Computed values

the reaction Ru(MeCp)2* → Ru(MeCp)* + (MeCp)* on Ru(0001) precovered with 7.5 CO per nm², 1.59 nm² cell
functional: harmonic transition-state theory on rev-vdW-DF2
remark: this method missed its lab check on clean surfaces' barriers; any barrier to entering the layer is left out; may be too fast, as any rise to the separated fragments isn't counted
log10 γ (reaction probability per gas-phase collision with the surface, no blocking by the layer, 300 °C): -2.7

H₂* → 2 H* on Si-terminated WSi₂(112) (tetragonal phase) at 9.6 N nm⁻² precoverage, in-plane cell area 1.24 nm²
functional: harmonic transition-state theory on rev-vdW-DF2
remark: this method missed its lab check on clean surfaces' barriers; the layer has a lower arrangement that the search missed; the surface itself rearranges; counts from the reactant's rearranged layer; the top may be too high, as its layer is in a higher form than the reactant's; may include a further rebuilding of the surface
log10 γ (reaction probability per gas-phase collision with the surface, no blocking by the layer, 300 °C): -11.7

reaction MoO2(acac)2* → MoO2(CH3C(O)CC(CH3)O)(acac)* + H* on Mo(110) precovered with 4.6 H per nm², 1.75 nm² cell, acac: acetylacetonate
functional: harmonic transition-state theory on r²SCAN+rVV10//rev-vdW-DF2
remark: the same calculation in rev-vdW-DF2 missed its lab check on clean surfaces' barriers; may be too fast, as any rise to the separated fragments isn't counted
log10 γ (reaction probability per gas-phase collision with the surface, no blocking by the layer, 300 °C): 0.0

H loss from adsorbed HCOOH to give COOH* and H* on Ir(111) after preadsorption of 1.9 C5H5 per nm², in-plane cell area 1.61 nm²
functional: harmonic transition-state theory on rev-vdW-DF2
remark: this method missed its lab check on clean surfaces' barriers; the layer has a lower arrangement that the search missed; any barrier to entering the layer is left out
log10 γ (reaction probability per gas-phase collision with the surface, no blocking by the layer, 300 °C): -2.3

reaction Ni(tmeda)Cl2* → Ni(tmeda)Cl* + Cl* on Ni/Si-terminated NiSi(111) precovered with 3.9 I per nm², 1.54 nm² cell, tmeda: tetramethylethylenediamine
functional: harmonic transition-state theory on r²SCAN+rVV10//rev-vdW-DF2
remark: the same calculation in rev-vdW-DF2 missed its lab check on clean surfaces' barriers; any barrier to entering the layer is left out; may be too fast, as any rise to the separated fragments isn't counted; may be bound too weakly, as this method favours another spin
log10 γ (reaction probability per gas-phase collision with the surface, no blocking by the layer, 300 °C): 0.0

the reaction Rh(hfac)(CO)2* → Rh(hfac)(CO)* + CO* on Rh(111) precovered with 11.4 Al per nm², 1.57 nm² cell, hfac: hexafluoroacetylacetonate
functional: harmonic transition-state theory on RPBE//rev-vdW-DF2
remark: the layer has a lower arrangement that the search missed; the surface itself rearranges; the search may have missed a lower arrangement of the layer; may be too fast, as any rise to the separated fragments isn't counted
log10 of the reactive uptake coefficient per gas-surface collision at T = 300 °C: 0.0

reaction Si3H8* → SiH3SiH2SiH2* + H* on Si-terminated IrSi(011) (axes b < a < c) precovered with 2.5 CH2CHCH2 per nm², in-plane cell area 1.57 nm²
functional: harmonic transition-state theory on rev-vdW-DF2
remark: this method missed its lab check on clean surfaces' barriers; the saddle has no imaginary mode on a rigid slab; the layer rearranges into a higher form than its reference, and a lower one may exist; any barrier to entering the layer is left out; the saddle is mainly another motion than the bond's breaking
log10 γ (reaction probability per gas-phase collision with the surface, no blocking by the layer, 300 °C): -5.3

Cl loss from adsorbed AlCl₃ to give AlCl₂* and Cl* on the Al/Sc termination of Al₃Sc(111) after preadsorption of 5.2 I atoms nm⁻², in-plane cell area 1.16 nm²
functional: harmonic transition-state theory on r²SCAN+rVV10//rev-vdW-DF2
remark: the same calculation in rev-vdW-DF2 missed its lab check on clean surfaces' barriers; the saddle has no imaginary mode on a rigid slab; the layer rearranges into a higher form than its reference, and a lower one may exist; any barrier to entering the layer is left out; may be too fast, as any rise to the separated fragments isn't counted
log10 γ (reaction probability per gas-phase collision with the surface, no blocking by the layer, 300 °C): 0.0

reaction SiH3N(CH3)2* → SiH2N(CH3)2* + H* on Si-terminated MnP-type RhSi(011) (axes b < a < c) precovered with 3.8 PF3 per nm², in-plane cell area 1.58 nm²
functional: harmonic transition-state theory on rev-vdW-DF2
remark: this method missed its lab check on clean surfaces' barriers; the layer rearranges into a higher form than its reference, and a lower one may exist; may be too fast, as any rise to the separated fragments isn't counted
log10 γ (reaction probability per gas-phase collision with the surface, no blocking by the layer, 300 °C): 0.0

reaction AlH(CH3)2* → Al(CH3)2* + H* on Al-terminated θ-CuAl2(001) precovered with 2.2 hfac per nm², 1.83 nm² cell, hfac: hexafluoroacetylacetonate
functional: harmonic transition-state theory on r²SCAN+rVV10//rev-vdW-DF2
remark: the same calculation in rev-vdW-DF2 missed its lab check on clean surfaces' barriers; the layer has a lower arrangement that the search missed; counts from the reactant's rearranged layer; the search may have missed a lower arrangement of the layer
log10 γ (reaction probability per gas-phase collision with the surface, no blocking by the layer, 300 °C): 0.0